Relaxed structures from a DFT study of these cases:
- tris(dimethylamino)silane adsorbed on a full inhibitor layer of aniline (bound by aniline → C6H6N* + ½ H2; 5.4 per nm²) on bare Cu(111)
- the reaction [C6H6N]* + SiH(NMe2)3 → NMe2* + [C6H6N]SiH(NMe2)2 (SiH(NMe2)3 = tris(dimethylamino)silane) at a full inhibitor layer of aniline (bound by aniline → C6H6N* + ½ H2; 5.4 per nm²) on bare Cu(111)
- tris(dimethylamino)silane adsorbed on a full inhibitor layer of aniline (bound by aniline → C6H6N* + ½ H2; 5.4 per nm²), less one molecule per cell, on bare Cu(111)
- the reaction [C6H6N]* + SiH(NMe2)3 → NMe2* + [C6H6N]SiH(NMe2)2 (SiH(NMe2)3 = tris(dimethylamino)silane) at a full inhibitor layer of aniline (bound by aniline → C6H6N* + ½ H2; 5.4 per nm²), less one molecule per cell, on bare Cu(111)

They can include metastable forms and reference structures, such as a clean host or a free molecule. Learned potentials proposed many of the starting structures, and made any amorphous part.

A slab (C54Cu108H67N11Si), relaxed in r2SCAN+rVV10 with the first 54 atoms held:
241
Lattice="13.0813 0 0 -6.5407 11.3288 0 0 0 32.5" pbc="T T F"
Cu 2.907 0 6
Cu 7.267 0 6
Cu 11.628 0 6
Cu 0.727 1.259 6
Cu 5.087 1.259 6
Cu 9.448 1.259 6
Cu -1.454 2.518 6
Cu 2.907 2.518 6
Cu 7.267 2.518 6
Cu 0.727 3.776 6
Cu 5.087 3.776 6
Cu 9.448 3.776 6
Cu -1.454 5.035 6
Cu 2.907 5.035 6
Cu 7.267 5.035 6
Cu -3.634 6.294 6
Cu 0.727 6.294 6
Cu 5.087 6.294 6
Cu -1.454 7.553 6
Cu 2.907 7.553 6
Cu 7.267 7.553 6
Cu -3.634 8.811 6
Cu 0.727 8.811 6
Cu 5.087 8.811 6
Cu -5.814 10.07 6
Cu -1.453 10.07 6
Cu 2.907 10.07 6
Cu 1.454 0 8.056
Cu 5.814 0 8.056
Cu 10.174 0 8.056
Cu -0.727 1.259 8.056
Cu 3.634 1.259 8.056
Cu 7.994 1.259 8.056
Cu 1.454 2.518 8.056
Cu 5.814 2.518 8.056
Cu 10.174 2.518 8.056
Cu -0.727 3.776 8.056
Cu 3.634 3.776 8.056
Cu 7.994 3.776 8.056
Cu -2.907 5.035 8.056
Cu 1.454 5.035 8.056
Cu 5.814 5.035 8.056
Cu -0.727 6.294 8.056
Cu 3.634 6.294 8.056
Cu 7.994 6.294 8.056
Cu -2.907 7.553 8.056
Cu 1.454 7.553 8.056
Cu 5.814 7.553 8.056
Cu -5.087 8.811 8.056
Cu -0.727 8.811 8.056
Cu 3.634 8.811 8.056
Cu -2.907 10.07 8.056
Cu 1.454 10.07 8.056
Cu 5.814 10.07 8.056
Cu 8.679 -0.001 10.063
Cu 6.525 1.207 10.092
Cu 2.172 1.278 10.142
Cu 10.898 1.252 10.098
Cu 4.346 2.497 10.089
Cu 8.712 2.517 10.085
Cu 6.487 3.746 10.096
Cu 10.893 3.739 10.091
Cu 2.182 3.774 10.112
Cu 0.016 5.039 10.078
Cu 4.326 5.001 10.134
Cu 8.743 4.991 10.13
Cu -2.226 6.271 10.095
Cu 2.191 6.314 10.119
Cu 6.561 6.269 10.09
Cu 0.023 7.542 10.13
Cu 4.37 7.534 10.075
Cu -2.193 8.785 10.068
Cu 2.17 8.796 10.075
Cu -0.041 10.04 10.131
Cu 4.386 10.036 10.061
Cu -4.352 10.051 10.113
Cu -6.517 11.314 10.097
Cu -2.229 11.302 10.126
Cu -0.023 2.469 10.161
Cu 8.719 7.537 10.153
Cu 6.541 8.742 10.165
Cu -1.433 5.029 12.022
Cu -1.442 7.49 12.039
Cu 2.919 10.155 11.971
Cu 11.635 0.003 12.061
Cu 5.083 1.209 12.07
Cu 9.418 1.22 12.082
Cu 7.253 2.442 12.067
Cu 0.716 3.754 12.073
Cu 7.256 4.92 12.056
Cu 5.125 6.242 12.054
Cu 3.027 7.659 12.12
Cu -1.552 10.021 12.146
Cu 7.264 10.009 12.073
Cu 2.825 0.074 12.198
Cu -1.452 2.524 12.242
Cu 2.959 2.603 12.174
Cu 5.115 3.734 12.248
Cu 9.427 3.654 12.234
Cu 2.849 5.159 12.177
Cu 9.437 6.2 12.242
Cu 0.703 6.297 12.23
Cu -3.618 8.775 12.162
Cu 0.791 8.798 12.177
Cu 5.156 8.816 12.219
Cu 0.677 11.307 12.229
Cu 0.692 1.235 12.284
Cu 7.279 7.425 12.3
N 3.953 3.309 13.835
N 1.897 5.996 13.81
N 3.889 8.6 13.755
N -2.625 9.357 13.815
N 0.554 10.069 13.764
N 1.825 0.743 13.883
N 10.758 3.299 13.856
N 8.384 6.732 13.896
H 7.315 4.213 13.973
H -2.351 4.304 14.042
H -1.541 6.845 14.004
H 2.337 6.885 14.04
H 3.405 9.477 13.961
H -0.349 9.637 13.964
H 3.499 4.184 14.092
H 7.137 9.652 14.067
H -3.059 10.218 14.143
H 5.182 0.898 14.238
H 2.281 1.6 14.187
H 0.732 3.586 14.228
H -4.293 7.599 14.245
H 5.118 6.24 14.31
H 11.587 0.776 14.388
H 8.348 0.988 14.547
C 7.616 4.631 14.941
C 1.515 0.026 15.049
C 1.553 5.418 15.039
C 8.157 5.919 15.02
C -1.691 7.368 14.955
C 4.284 8.11 15.01
C -2.248 8.652 14.974
C -5.637 10.098 15.02
C 1.085 10.352 15.042
C 4.939 1.461 15.144
C 4.321 2.712 15.052
C 10.895 2.688 15.112
C 0.968 4.154 15.133
C 4.891 6.864 15.178
C 8.22 0.251 15.338
C 11.37 1.38 15.27
H 0.424 8.483 15.86
H 7.008 2.851 15.952
H 3.592 9.867 16.034
C 7.426 3.843 16.065
H -0.924 5.716 16.072
C -1.344 6.711 16.126
H 6.753 8.401 16.109
C 0.873 9.441 16.085
H 3.556 4.354 16.208
H 10.242 4.439 16.168
C 1.829 6.11 16.23
H 2.284 7.091 16.182
C 4.034 8.886 16.15
C -2.443 9.245 16.229
C 7.208 9.378 16.178
C 1.859 0.544 16.31
C 4.04 3.389 16.25
C 10.633 3.435 16.271
C 8.49 6.385 16.303
H -2.887 10.228 16.281
C 5.273 0.926 16.38
H 2.344 1.509 16.371
H 0.243 2.618 16.417
C 0.683 3.601 16.369
C 5.198 6.401 16.448
H -4.163 7.372 16.41
H -0.784 11.292 16.428
C 11.623 0.868 16.532
C 8.53 0.577 16.65
H 5.666 5.436 16.556
H 5.478 11.195 16.627
H 8.939 1.554 16.861
C 7.753 4.326 17.328
C 8.284 5.606 17.433
C -1.527 7.323 17.361
C 4.325 8.409 17.416
C -2.076 8.598 17.398
C 1.195 9.769 17.391
C -5.532 9.906 17.419
C 4.384 2.855 17.48
C 10.89 2.92 17.531
C 0.953 4.296 17.543
C 1.531 5.556 17.463
C -4.944 11.163 17.474
C 5.003 1.613 17.557
C 4.91 7.159 17.577
C 11.409 1.638 17.672
C 1.748 11.012 17.685
H 7.598 3.707 18.204
H 1.001 9.049 18.179
H -1.241 6.807 18.27
H 4.094 9.029 18.272
H -2.225 9.107 18.343
H 7.351 9.345 18.325
H 1.872 0.263 18.43
H 4.165 3.425 18.378
H 10.697 3.539 18.402
H 8.557 6.012 18.402
H 1.758 6.118 18.363
H 5.286 1.182 18.511
H 0.704 3.855 18.5
H 11.651 1.237 18.649
H 5.151 6.777 18.563
H 1.986 11.287 18.707
H 2.189 2.223 19.48
H 4.423 10.793 19.64
H -4.12 8.415 19.703
H 0.506 1.871 19.888
H 5.651 9.563 19.966
H -3.578 10.072 19.99
C 1.497 2.037 20.311
C 4.998 10.3 20.434
C -3.937 9.168 20.481
H 3.986 1.104 20.818
H 1.47 2.954 20.922
H 11.027 1.59 21.021
N 1.908 0.883 21.078
H 7.052 7.541 21.102
H -3.137 8.778 21.13
H 4.276 9.772 21.077
N -5.144 9.451 21.221
N 5.783 11.259 21.176
C 3.245 1.007 21.623
Si -5.684 11.008 21.698
C 11.529 0.979 21.783
C 7.364 8.28 21.852
H 3.504 0.121 22.208
H 3.346 1.885 22.278
H 10.752 0.572 22.446
H -0.919 1.641 22.378
H 6.484 8.552 22.437
H 8.078 7.787 22.527
H -5.667 11.087 23.194

A slab (C54Cu108H67N11Si), relaxed in r2SCAN+rVV10 with the first 54 atoms held:
241
Lattice="13.0813 0 0 -6.5407 11.3288 0 0 0 32.5" pbc="T T F"
Cu 2.907 0 6
Cu 7.267 0 6
Cu 11.628 0 6
Cu 0.727 1.259 6
Cu 5.087 1.259 6
Cu 9.448 1.259 6
Cu -1.454 2.518 6
Cu 2.907 2.518 6
Cu 7.267 2.518 6
Cu 0.727 3.776 6
Cu 5.087 3.776 6
Cu 9.448 3.776 6
Cu -1.454 5.035 6
Cu 2.907 5.035 6
Cu 7.267 5.035 6
Cu -3.634 6.294 6
Cu 0.727 6.294 6
Cu 5.087 6.294 6
Cu -1.454 7.553 6
Cu 2.907 7.553 6
Cu 7.267 7.553 6
Cu -3.634 8.811 6
Cu 0.727 8.811 6
Cu 5.087 8.811 6
Cu -5.814 10.07 6
Cu -1.453 10.07 6
Cu 2.907 10.07 6
Cu 1.454 0 8.056
Cu 5.814 0 8.056
Cu 10.174 0 8.056
Cu -0.727 1.259 8.056
Cu 3.634 1.259 8.056
Cu 7.994 1.259 8.056
Cu 1.454 2.518 8.056
Cu 5.814 2.518 8.056
Cu 10.174 2.518 8.056
Cu -0.727 3.776 8.056
Cu 3.634 3.776 8.056
Cu 7.994 3.776 8.056
Cu -2.907 5.035 8.056
Cu 1.454 5.035 8.056
Cu 5.814 5.035 8.056
Cu -0.727 6.294 8.056
Cu 3.634 6.294 8.056
Cu 7.994 6.294 8.056
Cu -2.907 7.553 8.056
Cu 1.454 7.553 8.056
Cu 5.814 7.553 8.056
Cu -5.087 8.811 8.056
Cu -0.727 8.811 8.056
Cu 3.634 8.811 8.056
Cu -2.907 10.07 8.056
Cu 1.454 10.07 8.056
Cu 5.814 10.07 8.056
Cu 8.681 0.001 10.06
Cu 6.529 1.208 10.085
Cu 2.171 1.281 10.136
Cu 10.896 1.253 10.095
Cu 4.345 2.5 10.082
Cu 8.714 2.52 10.084
Cu 6.487 3.747 10.092
Cu 10.891 3.743 10.087
Cu 2.181 3.777 10.106
Cu 0.014 5.042 10.073
Cu 4.324 5.003 10.13
Cu 8.743 4.992 10.129
Cu -2.229 6.274 10.091
Cu 2.191 6.316 10.117
Cu 6.56 6.269 10.086
Cu 0.023 7.543 10.127
Cu 4.367 7.538 10.074
Cu 8.719 7.539 10.149
Cu -2.194 8.788 10.065
Cu 2.17 8.798 10.077
Cu -0.041 10.041 10.125
Cu 4.386 10.036 10.063
Cu -4.352 10.053 10.109
Cu -6.521 11.318 10.093
Cu -2.231 11.304 10.118
Cu -0.026 2.471 10.151
Cu 6.538 8.74 10.159
Cu -1.434 5.038 12.019
Cu 5.12 6.247 12.044
Cu -1.445 7.497 12.033
Cu 2.917 10.158 11.976
Cu 11.63 0.007 12.06
Cu 5.083 1.215 12.05
Cu 9.414 1.222 12.077
Cu 7.253 2.445 12.061
Cu 0.712 3.759 12.059
Cu 7.253 4.921 12.055
Cu 3.023 7.662 12.124
Cu -1.558 10.029 12.139
Cu 7.259 10.012 12.06
Cu 2.82 0.082 12.196
Cu -1.456 2.531 12.233
Cu 2.958 2.612 12.169
Cu 5.11 3.739 12.242
Cu 9.429 3.661 12.238
Cu 2.842 5.161 12.178
Cu 9.432 6.209 12.241
Cu 0.7 6.3 12.232
Cu -3.619 8.784 12.164
Cu 0.785 8.8 12.179
Cu 5.15 8.816 12.225
Cu 0.674 11.306 12.226
Cu 0.69 1.243 12.273
Cu 7.276 7.429 12.292
N 3.953 3.329 13.83
N 10.762 3.324 13.849
N 1.883 5.992 13.815
N 3.886 8.602 13.764
N -2.626 9.368 13.821
N 0.541 10.065 13.761
N 1.814 0.767 13.877
N 8.374 6.742 13.894
H 7.297 4.225 13.962
H -2.324 4.328 14.039
H -1.52 6.865 13.998
H 2.324 6.883 14.039
H 3.401 9.479 13.964
H -0.368 9.648 13.963
H 7.112 9.686 14.046
H 3.499 4.203 14.093
H 5.174 0.915 14.206
H 2.272 1.624 14.183
H -4.3 7.606 14.246
H -3.062 10.227 14.152
H 0.721 3.583 14.266
H 5.1 6.24 14.339
H 11.612 0.805 14.373
H 8.341 0.979 14.53
C 7.597 4.639 14.931
C 1.504 0.046 15.039
C 4.319 2.72 15.042
C 8.142 5.926 15.014
C -1.69 7.374 14.952
C 4.283 8.123 15.023
C -2.256 8.655 14.978
C -5.651 10.12 15.001
C 1.078 10.347 15.035
C 4.934 1.468 15.118
C 10.895 2.705 15.103
C 1.546 5.423 15.05
C 0.963 4.159 15.163
C 4.882 6.874 15.202
C 8.213 0.247 15.326
C 11.376 1.399 15.257
H 6.986 2.858 15.938
H 0.414 8.482 15.863
H 3.596 9.891 16.029
C 7.407 3.849 16.053
H -0.923 5.718 16.062
C -1.352 6.709 16.12
H 6.753 8.41 16.079
C 0.867 9.44 16.082
C 4.041 3.385 16.247
H 3.559 4.353 16.215
H 10.229 4.447 16.165
C 1.828 6.129 16.231
H 2.279 7.11 16.168
C 4.038 8.911 16.156
C -2.468 9.234 16.237
C 7.208 9.387 16.153
C 1.853 0.554 16.302
C 5.265 0.916 16.348
C 10.619 3.442 16.265
C 8.479 6.386 16.298
H -2.916 10.215 16.291
H 2.337 1.52 16.367
C 0.684 3.622 16.409
H -4.173 7.373 16.406
H -0.797 11.279 16.387
C 11.609 0.875 16.519
H 0.242 2.64 16.471
C 5.194 6.426 16.476
C 8.522 0.58 16.635
H 5.654 5.458 16.593
H 5.465 11.202 16.61
H 8.923 1.561 16.842
C 7.736 4.328 17.317
C 8.272 5.605 17.425
C -1.556 7.305 17.36
C 4.341 8.451 17.426
C -2.115 8.576 17.405
C 1.191 9.774 17.386
C -5.52 9.901 17.396
C 4.996 1.59 17.533
C 4.379 2.834 17.472
C 10.857 2.917 17.524
C 1.539 5.59 17.473
C -4.937 11.16 17.46
C 0.963 4.33 17.573
C 4.919 7.2 17.598
C 11.365 1.63 17.662
C 1.742 11.019 17.674
H 7.578 3.706 18.19
H 1.005 9.054 18.176
H -1.281 6.779 18.266
H 4.125 9.087 18.277
H 7.381 9.319 18.29
H 1.887 0.25 18.42
H 4.154 3.389 18.376
H 10.644 3.526 18.396
H 8.548 6.007 18.395
H 1.771 6.166 18.363
H -2.286 9.072 18.354
H 5.276 1.146 18.481
H 0.723 3.902 18.538
H 11.569 1.213 18.64
H 5.166 6.828 18.586
H 1.982 11.298 18.694
H 1.09 1.958 19.563
H -3.955 9.801 19.948
H 5.14 10.545 19.851
H 3.412 1.205 20.079
H -4.4 8.105 20.186
H 6.207 9.191 20.251
H -0.221 1.416 20.614
C 0.829 1.706 20.598
C 5.426 9.841 20.65
C -3.918 8.975 20.658
H -2.864 8.708 20.824
H 4.549 9.217 20.867
N 1.658 0.623 21.087
C 3.066 0.971 21.095
H 0.943 2.622 21.199
H 3.663 0.141 21.475
H 3.27 1.852 21.721
N 5.887 10.506 21.848
H 10.97 0.725 21.889
N -4.56 9.347 21.897
Si -5.518 10.744 22.136
H 7.95 7.403 22.522
C 4.856 11.26 22.523
H 4.028 10.606 22.824
C -4.572 8.281 22.877
H -3.552 7.952 23.111
H 11.798 0.403 23.422
H -5.448 11.09 23.585
H 8.045 8.621 23.804

A slab (C54Cu108H67N11Si), relaxed in r2SCAN+rVV10 with the first 54 atoms held:
241
Lattice="13.0813 0 0 -6.5407 11.3288 0 0 0 32.5" pbc="T T F"
Cu 2.907 0 6
Cu 7.267 0 6
Cu 11.628 0 6
Cu 0.727 1.259 6
Cu 5.087 1.259 6
Cu 9.448 1.259 6
Cu -1.454 2.518 6
Cu 2.907 2.518 6
Cu 7.267 2.518 6
Cu 0.727 3.776 6
Cu 5.087 3.776 6
Cu 9.448 3.776 6
Cu -1.454 5.035 6
Cu 2.907 5.035 6
Cu 7.267 5.035 6
Cu -3.634 6.294 6
Cu 0.727 6.294 6
Cu 5.087 6.294 6
Cu -1.454 7.553 6
Cu 2.907 7.553 6
Cu 7.267 7.553 6
Cu -3.634 8.811 6
Cu 0.727 8.811 6
Cu 5.087 8.811 6
Cu -5.814 10.07 6
Cu -1.453 10.07 6
Cu 2.907 10.07 6
Cu 1.454 0 8.056
Cu 5.814 0 8.056
Cu 10.174 0 8.056
Cu -0.727 1.259 8.056
Cu 3.634 1.259 8.056
Cu 7.994 1.259 8.056
Cu 1.454 2.518 8.056
Cu 5.814 2.518 8.056
Cu 10.174 2.518 8.056
Cu -0.727 3.776 8.056
Cu 3.634 3.776 8.056
Cu 7.994 3.776 8.056
Cu -2.907 5.035 8.056
Cu 1.454 5.035 8.056
Cu 5.814 5.035 8.056
Cu -0.727 6.294 8.056
Cu 3.634 6.294 8.056
Cu 7.994 6.294 8.056
Cu -2.907 7.553 8.056
Cu 1.454 7.553 8.056
Cu 5.814 7.553 8.056
Cu -5.087 8.811 8.056
Cu -0.727 8.811 8.056
Cu 3.634 8.811 8.056
Cu -2.907 10.07 8.056
Cu 1.454 10.07 8.056
Cu 5.814 10.07 8.056
Cu 6.564 1.205 10.11
Cu 10.878 1.217 10.059
Cu 2.186 1.289 10.132
Cu 0.01 2.483 10.093
Cu 4.36 2.496 10.092
Cu 8.734 2.52 10.111
Cu 6.498 3.742 10.105
Cu 2.18 3.796 10.105
Cu 10.895 3.754 10.101
Cu -0.043 5.038 10.141
Cu 4.323 5.004 10.135
Cu 8.736 5.002 10.127
Cu -2.228 6.243 10.147
Cu 2.172 6.331 10.109
Cu 6.563 6.279 10.088
Cu -0.01 7.52 10.079
Cu 4.367 7.54 10.054
Cu -4.349 7.557 10.149
Cu -2.182 8.797 10.085
Cu 2.172 8.828 10.05
Cu 6.542 8.758 10.135
Cu 4.335 10.038 10.087
Cu -4.341 10.066 10.101
Cu -0.038 10.07 10.127
Cu -6.522 11.319 10.084
Cu -2.212 11.304 10.143
Cu 2.161 11.278 10.129
Cu 11.643 2.416 12.043
Cu 5.108 6.27 12.038
Cu 2.988 7.724 12.042
Cu 0.722 8.745 11.998
Cu 7.282 10.032 12.049
Cu 5.098 11.292 12.031
Cu 5.133 1.222 12.074
Cu 9.452 1.198 12.062
Cu 7.294 2.454 12.095
Cu 0.693 3.732 12.066
Cu 7.254 4.949 12.056
Cu -1.462 7.47 12.051
Cu 5.166 8.825 12.145
Cu 2.862 0.11 12.181
Cu 0.715 1.246 12.248
Cu 2.981 2.653 12.161
Cu 2.808 5.203 12.162
Cu 0.648 6.28 12.221
Cu 9.387 6.284 12.22
Cu -3.577 8.852 12.164
Cu -1.449 10.027 12.237
Cu 9.45 3.679 12.271
Cu 5.137 3.753 12.253
Cu -1.501 4.914 12.285
Cu 7.264 7.486 12.274
Cu 0.758 11.282 12.274
N 3.745 8.864 13.506
H 3.21 9.732 13.506
N 3.918 3.46 13.828
N 1.847 6.107 13.805
N -2.612 9.513 13.84
N 1.863 0.835 13.854
N 8.355 6.922 13.9
H 11.257 1.591 13.957
N 10.404 4.164 13.986
H 3.481 4.361 14.023
H 2.276 7.015 13.971
N 0.829 10.398 13.991
H 2.316 1.703 14.133
H 7.099 4.507 14.063
H -1.41 7.075 14.098
H 0.419 9.464 14.051
H 7.18 9.754 14.098
H -3.064 10.379 14.128
H -4.266 7.775 14.21
H 10.021 5.04 14.337
H 4.91 6.579 14.327
H 5.033 1.041 14.393
H 0.717 3.725 14.369
H 8.094 1.535 14.775
C 4.083 8.516 14.816
C 11.168 2.045 14.949
C 1.485 0.191 15.031
C 7.373 4.964 15.019
C -1.652 7.585 15.036
C -2.259 8.847 15.019
C -5.673 10.264 15.04
C 4.211 2.92 15.084
C 10.674 3.361 15.068
C 1.492 5.62 15.061
C 8.011 6.21 15.052
C 4.667 7.28 15.129
C 0.933 4.352 15.237
C 4.769 1.65 15.261
C 1.008 10.835 15.266
C 7.939 0.818 15.578
H 3.417 10.375 15.649
H 12.011 0.328 15.891
C 3.823 9.397 15.875
C 11.568 1.305 16.04
H 6.569 3.32 16.1
H 3.506 4.664 16.122
H 2.148 7.392 16.093
H 0.466 8.925 16.126
C 3.92 3.672 16.235
C 7.072 4.273 16.178
H -0.92 5.955 16.198
C 1.736 6.398 16.207
C -1.366 6.939 16.228
H 6.595 8.67 16.187
C 7.067 9.64 16.224
C 1.748 0.788 16.276
H 2.237 1.752 16.305
C 8.334 6.723 16.321
C -2.562 9.428 16.262
H -3.062 10.386 16.284
C 10.478 3.84 16.388
C 4.914 6.923 16.444
H -4.243 7.677 16.386
C 0.775 9.94 16.353
C 4.994 1.158 16.537
C 0.677 3.873 16.508
H 10.048 4.824 16.525
H 0.281 2.878 16.611
H 5.417 0.173 16.65
H 5.355 5.96 16.653
C 8.023 1.234 16.908
H 8.121 2.296 17.107
C 4.066 9.029 17.189
C 11.463 1.827 17.349
C 7.382 4.804 17.428
C 1.405 0.159 17.463
C 10.891 3.118 17.485
C 4.154 3.177 17.505
C 1.475 5.91 17.476
C 8.017 6.039 17.485
C -1.647 7.541 17.451
C 4.6 7.784 17.491
C -2.247 8.794 17.454
C -5.753 10.243 17.452
C 0.945 4.636 17.64
C 4.69 1.905 17.669
C 0.892 10.331 17.656
Cu 9.801 0.816 17.924
C 7.786 0.333 17.984
H 3.839 9.734 17.987
H 12.091 1.409 18.13
H 7.108 4.266 18.329
H 1.69 6.539 18.334
H 1.641 0.655 18.4
H 3.912 3.797 18.362
H 8.278 6.486 18.44
H -1.405 7.029 18.376
H -2.494 9.289 18.388
H 0.669 9.617 18.442
H 7.058 9.735 18.371
H 10.829 3.571 18.469
H 4.794 7.489 18.516
H 0.745 4.235 18.628
H 4.872 1.494 18.656
H 7.586 0.702 18.986
H 10.349 0.266 19.481
H 9.118 3.913 19.712
H 8.186 2.457 20.066
H -0.197 1.295 20.205
H 2.524 9.731 20.267
C 8.888 3.177 20.489
H -6.213 10.978 20.586
H -1.635 4.107 20.731
Si 10.251 0.813 20.917
H 0.882 9.992 20.873
C -0.092 0.569 21.015
N 10.082 2.508 20.974
C 1.945 10.046 21.139
H 8.376 3.705 21.306
N 8.849 0.066 21.524
C 11.065 3.43 21.507
N 11.712 0.332 21.66
H 0.64 0.974 21.725
H -1.178 2.884 21.939
H 2.126 9.324 21.948
H 6.992 0.627 22.341
H 10.622 4.052 22.296
H 5.652 9.745 22.42
C 8.055 0.598 22.612
C 5.241 10.71 22.75
H 8.376 1.612 22.852
H 4.248 10.534 23.163
H 1.607 11.314 23.521
H 5.884 11.085 23.557
